First-principles data

We ran HSE06 on Ba2AlSbO6 (Fm-3m, #225) and found that its calculated minimum direct band gap is 3.426 eV, its Hill-averaged shear modulus G_H is 101.3 GPa, its VRH-averaged elastic modulus E is 252.6 GPa, its c11 is 246.4 GPa, its c12 is 126.0 GPa and its c44 is 143.6 GPa.

We ran r2SCAN on β-yttrium disilicate ((001) biaxial strain, ε = -1%) and found that its calculated minimum direct band gap is 5.560 eV.